Calculated properties

According to DFT (r2SCAN), IrZr5 (No. 12) has a distance between the nearest zirconium and iridium atoms of 2.77 angstrom and a shortest Zr–Zr distance of 3.04 angstrom.